Simulation summary

When rutile TiO2 with 1 Al for Ti and 1 V for Ti in 8 formula units (lowest arrangement found, stress-free, space group P1, the ideal rutile cell's axes a ≤ b) is calculated with PBEsol on r²SCAN+rVV10 geometries (remark: not checked against measurements), the average BEC of Al along a is 3.51 e, the average Born effective charge of Al along the b axis is 3.28 e, the mean Born effective charge Z*cc of Al is 4.32 e, the average BEC of O along a is -2.68 e, the average Born effective charge of O along the b axis is -2.71 e and the mean Born effective charge Z*cc of O is -3.25 e. We ran PBEsol on r²SCAN+rVV10 geometries on Al-substituted rutile TiO2 (8-f.u. supercell, 2 Al_Ti, 1 oxygen vacancy) (lowest-energy arrangement considered, (100) film with in-plane lattice parameters fixed to those of RuO2, SG P1, axes as in ideal rutile) (remark: not checked against measurements; functionals give different space groups) and found that its average BEC of Al along a is 3.49 e, its average Born effective charge of Al along the b axis is 3.50 e, its mean Born effective charge Z*cc of Al is 3.50 e, its average BEC of Ti along a is 5.26 e, its average Born effective charge of Ti along the b axis is 5.28 e and its mean Born effective charge Z*cc of Ti is 6.04 e. When rutile TiO2 with 1 Al for Ti and 1 F for O in 8 formula units (lowest arrangement found, (101) film clamped to the lattice of RuO2, space group P1, the ideal rutile cell's axes) is calculated with PBEsol on r²SCAN+rVV10 geometries (remark: not checked against measurements; for one orientation of the dopants), the average BEC of Al along a is 3.64 e, the average Born effective charge of Al along the b axis is 3.55 e, the mean Born effective charge Z*cc of Al is 3.85 e, the average BEC of Ti along a is 5.97 e, the average Born effective charge of Ti along the b axis is 5.73 e and the mean Born effective charge Z*cc of Ti is 6.90 e. When rutile TiO2 with 1 Al for Ti and 1 F for O in 8 formula units (lowest arrangement found, (110) film at +2% biaxial strain, space group P1, the ideal rutile cell's axes a ≤ b) is calculated with PBEsol on r²SCAN+rVV10 geometries (remark: not checked against measurements), the average BEC of Al along a is 3.56 e, the average Born effective charge of Al along the b axis is 3.60 e, the mean Born effective charge Z*cc of Al is 3.90 e, the average BEC of Ti along a is 5.64 e, the average Born effective charge of Ti along the b axis is 5.65 e and the mean Born effective charge Z*cc of Ti is 6.63 e. When Al-substituted rutile TiO2 (8-f.u. supercell, 2 Al_Ti, 1 oxygen vacancy) (film orientation: (110), biaxial strain: 0%, space group: Cm, configuration: lowest in energy found, axes: ideal rutile cell with a ≤ b) is calculated with PBEsol on r²SCAN+rVV10 geometries (remark: not checked against measurements), the average BEC of Al along a is 3.45 e, the average Born effective charge of Al along the b axis is 3.45 e, the mean Born effective charge Z*cc of Al is 3.51 e, the average BEC of Ti along a is 5.19 e, the average Born effective charge of Ti along the b axis is 5.19 e and the mean Born effective charge Z*cc of Ti is 6.38 e. When rutile TiO2 with 2 Al for Ti and 1 O vacancy in 16 formula units (lowest arrangement found, (100) film clamped to the lattice of RuO2, space group P1, the ideal rutile cell's axes) is calculated with PBEsol on r²SCAN+rVV10 geometries (remark: not checked against measurements; the rutile cell can't hold a distortion that may lower it), the average BEC of Al along a is 4.01 e, the average Born effective charge of Al along the b axis is 3.99 e, the mean Born effective charge Z*cc of Al is 3.53 e, the average BEC of Ti along a is 5.60 e, the average Born effective charge of Ti along the b axis is 5.54 e and the mean Born effective charge Z*cc of Ti is 6.38 e. We ran PBEsol on r²SCAN+rVV10 geometries on Al-substituted rutile TiO2 (16-f.u. supercell, 2 Al_Ti, 1 oxygen vacancy) (most energetically favorable configuration examined, (101) film with +1% biaxial misfit strain, symmetry P1, ideal rutile parent-cell axes) (remark: not checked against measurements; the rutile cell can't hold a distortion that may lower it; for one orientation of the dopants) and found that its average BEC of Al along a is 3.91 e, its average Born effective charge of Al along the b axis is 3.92 e, its mean Born effective charge Z*cc of Al is 3.48 e, its average BEC of Ti along a is 5.39 e, its average Born effective charge of Ti along the b axis is 5.43 e and its mean Born effective charge Z*cc of Ti is 7.08 e. When rutile TiO2 with 2 Al for Ti and 1 O vacancy in 8 formula units (lowest arrangement found, (101) film strained 50% of the way to the lattice of IrO2, space group P1, the ideal rutile cell's axes) is calculated with PBEsol on r²SCAN+rVV10 geometries (remark: not checked against measurements), the average BEC of Al along a is 3.47 e, the average Born effective charge of Al along the b axis is 3.43 e, the mean Born effective charge Z*cc of Al is 3.51 e, the average BEC of Ti along a is 5.24 e, the average Born effective charge of Ti along the b axis is 5.16 e and the mean Born effective charge Z*cc of Ti is 6.38 e.